DFT results

1. (1̄11) surface of monoclinic HfO₂, originally clean, then Cl-substituted (O replaced by 2 Cl, 3.1 per nm²), recoil ejection of HfCl from the surface, 25.31 eV recoil along the outward surface normal applied to HfCl as a unit, bridging ligands included, 4 Hf-O, 1 Hf-Cl and 1 Cl-Hf surface bonds, Hf 2.33 Å beneath the topmost atom, 1.31 nm² supercell, T = 0 K, single MD trajectory, fragment taken as the kicked atoms with any ligands carried along, less any that detached: r2SCAN molecular dynamics surface-normal kinetic energy of the escaping fragment at 10.63 fs 23.49 eV, surface-normal kinetic energy of the escaping fragment at 22.72 fs 19.98 eV, surface-normal kinetic energy of the escaping fragment at 35.86 fs 16.49 eV, surface-normal kinetic energy of the escaping fragment at 49.74 fs 13.19 eV, surface-normal kinetic energy of the escaping fragment at 64.61 fs 10.08 eV, surface-normal kinetic energy of the escaping fragment at 81.33 fs 7.90 eV
2. initially clean Al(110) with 6.7 Cl atoms added per nm², recoil ejection of Al from the surface, kick along the outward normal to the Al atom, which has 7 Al-Al and 2 Al-Cl bonds to the surface and lies 2.08 Å below the highest atom, 0.90 nm² cell at 0 K, one trajectory after a recoil of 8.192 eV, the departing fragment being the kicked atoms with any ligands that hung on them, less any that have broken away: r2SCAN molecular dynamics surface-normal kinetic energy of the escaping fragment at 7.15 fs 7.28 eV, surface-normal kinetic energy of the escaping fragment at 15.41 fs 3.99 eV, surface-normal kinetic energy of the escaping fragment at 28.81 fs 0.89 eV, surface-normal kinetic energy of the escaping fragment at 56.86 fs 0.25 eV, surface-normal kinetic energy of the escaping fragment at 92.4 fs 0.41 eV, surface-normal kinetic energy of the escaping fragment at 119.67 fs 0.59 eV